{"formula": "Ta3Al2Si4", "sg": "C2", "xc": "PET-MAD-S 1.6 (machine-learned potential)", "remark": "without LO-TO splitting", "highest-frequency Γ mode without LO–TO splitting [cm^-1]": 385}
{"formula": "Ti5Al", "sg": "Cmmm, #65", "xc": "DFT-HSE06", "remark": "without LO-TO splitting", "highest-frequency Γ mode without LO–TO splitting [cm^-1]": 296}
{"formula": "Rb2TeO3 (rubidium tellurite)", "sg": "P321, #150", "case": "using the Cs2TeO3 cell parameters", "xc": "r2SCAN+D3(BJ)", "remark": "without LO-TO splitting", "highest-frequency Γ mode without LO–TO splitting [cm^-1]": 752}
{"formula": "Cd5SeTe4", "sg": "R3m, #160", "case": "(0001) in-plane biaxial strain of -2%", "xc": "DFT-HSE06", "remark": "without LO-TO splitting", "highest-frequency Γ mode without LO–TO splitting [cm^-1]": 187}
{"formula": "BaSr2O3", "sg": "P-3m1, #164", "xc": "DFT-PBEsol", "remark": "without LO-TO splitting", "highest-frequency Γ mode without LO–TO splitting [cm^-1]": 424}
{"formula": "Sn3S2Se4", "sg": "P3m1, #156", "case": "under uniaxial strain of +1% in the [0001] direction, other dimensions fixed", "xc": "HSE06+D3(BJ)", "remark": "without LO-TO splitting", "highest-frequency Γ mode without LO–TO splitting [cm^-1]": 338}
{"formula": "theta-tantalum mononitride", "case": "(10-10) in-plane biaxial strain of -1.5%", "xc": "DFT-HSE06", "remark": "without LO-TO splitting", "highest-frequency Γ mode without LO–TO splitting [cm^-1]": 606}
{"formula": "SnPtS2Se2", "sg": "Imm2, #44", "xc": "PET-OMat-S (machine-learned potential)", "remark": "without LO-TO splitting", "highest-frequency Γ mode without LO–TO splitting [cm^-1]": 304}
{"formula": "RhPtNi2Ge2", "sg": "P4mm", "xc": "PET-OMat-S (machine-learned potential)", "remark": "without LO-TO splitting", "highest-frequency Γ mode without LO–TO splitting [cm^-1]": 285}
{"formula": "Ca4N2ClI", "sg": "R-3m", "case": "-1.2% biaxial strain in the (11-20) plane", "xc": "DFT-HSE06", "remark": "without LO-TO splitting", "highest-frequency Γ mode without LO–TO splitting [cm^-1]": 503}
{"formula": "Na2TlNbO4", "sg": "I-42m, #121", "xc": "r2SCAN+D3(BJ)", "remark": "without LO-TO splitting", "highest-frequency Γ mode without LO–TO splitting [cm^-1]": 809}
{"formula": "Mg2ZrO4", "sg": "Imma, #74", "xc": "DFT-PBEsol", "remark": "without LO-TO splitting", "highest-frequency Γ mode without LO–TO splitting [cm^-1]": 659}